Computed values

AlN, Sc_Al–B_Al center, charge +1, spin 1/2, about Cs symmetry, nucleus: N with 1 B at 1.48 Å, 2 Al at 1.93 Å and 1 Sc at 2.12 Å, 3.25 Å from the atom with the most spin / r²SCAN on HSE06 geometries / e²Qq/h (¹⁴N) 1.07 MHz / spin density integrated over the atom's Voronoi cell 0.025 electrons
GaN, Pd_Ga center, charge +1, spin 1, about C3v symmetry, nucleus: N with 4 Ga at 1.93 to 1.95 Å, 4.92 Å from the atom with the most spin, mean of 6 alike / r²SCAN on HSE06 geometries / e²Qq/h (¹⁴N) 0.11 MHz / spin density integrated over the atom's Voronoi cell 0.024 electrons